Calculated properties

According to DFT-PBEsol, a 2D form of CdGeI6 (under an in-plane biaxial strain of -0.8%) has an electron affinity of 5.66 eV.